Calculated properties

We ran HSE06 with r2SCAN's spin-orbit shift on MoSeTe on ZrSeS (remark: unreliable, as it has next to no gap) and found that its computed lower sheet's gap is 1.38 eV and its computed upper sheet's gap is 1.59 eV.